First-principles data

| crystal | symmetry | system | theory | remark | result | experimental value |
|---|---|---|---|---|---|---|
| TlScGeBr₆ | P312 | - | GGA-PBEsol | without LO-TO splitting | highest-frequency Γ mode without LO–TO splitting 242 cm^-1 | - |
| cubic Laves phase Os₂Th | - | V_Th[0] center, 24-atom cell, Os-rich | mBEEF | - | defect formation energy 2.56 eV | - |
| SrNiGa3 | I4mm | (100) surface, 10.7 Å film | r²SCAN+rVV10 | doubtful | near-Fermi-level density of states (DOS, window half-width ≈ 0.2 eV) 0.557 states/eV per atom | - |
| InSbSnS | R3m | (11-20) slab, 7.1 Å film | HISS+SOC | - | calculated energy gap 1.14 eV | - |
| Al₂Ga₃N₂SbP₂ | Cm | - | PET-OMat-S (machine-learned potential) | - | aggregate shear-wave velocity VS 3.434 km s⁻¹; θD from the mean sound velocity 436.6 K | - |
| TiS | P-6m2 | Mn_Ti center, 1 in 18 | HSE | - | near-Fermi-level density of states (DOS, window half-width ≈ 0.4 eV) 0.178 states/eV per atom; spin polarisation of the electronic states near the Fermi level 25.45 %; M_tot per cell 2.969 μ_B; largest atomic spin magnetic moment 4.161 μ_B | - |
| Cu₅Mg | R32 | - | MACE-MPA-0 (machine-learned potential) | - | heat of formation -0.03 eV atom⁻¹ | - |
| Cs₂Sb₂Al₂O₇ | P-3m1 | (10-11) slab, 8.7 Å film | GGA-PBEsol | - | calculated lowest direct band-gap energy E_dir 1.811 eV | - |
| Al₂CuNiPt₂Ti₂ | P-4m2 | Ga_Ni center, 1 in 4 | N12 | - | ΔE_sub 0.42 eV | - |
| KRbS | Pnma | (010) slab, 9.9 Å film | GGA-PBEsol | - | surface energy γ 0.29 J m-2 | - |
| Al₂GaCr | I4/mmm | Sb_Cr center, 1 in 8 | r²SCAN+rVV10 | doubtful: it includes the strain energy of another functional's geometry | ΔE_sub 3.11 eV | - |
| Fe₂LiP₂ | Fmmm | - | r²SCAN | - | near-Fermi-level density of states (DOS, window half-width ≈ 0.4 eV) 0.597 states/eV per atom | - |
| Sn₂AuPd₈ | P-1 | Ga_Sn center, 1 in 6 | HSE | - | near-Fermi-level density of states (DOS, window half-width ≈ 0.4 eV) 0.305 states/eV per atom | - |
| B1 ZnO | - | V_Zn[0] center, 32-atom cell, Zn-rich | mBEEF | doubtful: it includes the strain energy of another functional's geometry | defect formation energy 3.91 eV | - |
| ZrP2O6F2 | P-3 | neutral F interstitial, 33-atom cell | r²SCAN | doubtful | M_tot per cell 0.953 μ_B | - |
| CoYSb₂ | P4/nmm | (100) slab, 8.5 Å film | HSE | - | near-Fermi-level density of states (DOS, window half-width ≈ 0.2 eV) 0.289 states/eV per atom; spin polarisation of the electronic states near the Fermi level -16.33 %; largest atomic spin magnetic moment 1.785 μ_B | - |
| rock-salt MgSe | Fm-3m | Ca_Mg center, 1 in 27 | GGA-PBEsol | - | calculated widest gap in the density of states around EF 1.858 eV; calculated energy of the lowest unoccupied state relative to the highest occupied state 1.858 eV | undoped MgSe (zinc blende, F-43m): band gap 4.05 eV (300 K) |
| CrNa₂KO₄ | I-42m | (100) slab, 5.7 Å film | GGA-PBEsol | - | surface energy γ 0.43 J m-2 | - |
| InTl₃Sc₄Se₈ | R-3m | - | GW (G0W0@r²SCAN) | - | calculated energy gap 0.98 eV | - |
| Sn₅Pd₂Mg₄ | P2/m | - | AM05 | - | near-Fermi-level density of states (DOS, window half-width ≈ 0.4 eV) 0.393 states/eV per atom | - |
| zinc-blende BePo | - | - | GGA-PBEsol | - | atomic volume 24.6 Å³/atom | - |
| PdRb₂Se₂ | Immm | - | r²SCAN | - | calculated widest gap in the density of states around EF 1.110 eV; calculated energy of the lowest unoccupied state relative to the highest occupied state 1.110 eV | - |
| Ga₄NPAs₂ | P-4m2 | As_P[0] center, 32-atom cell | GW (G0W0@r²SCAN) | - | calculated widest gap in the density of states around EF 0.543 eV; calculated energy of the lowest unoccupied state relative to the highest occupied state 0.543 eV | - |
| RbTlAu2I4 | I222 | - | r²SCAN+rVV10 | - | calculated energy gap 2.55 eV | - |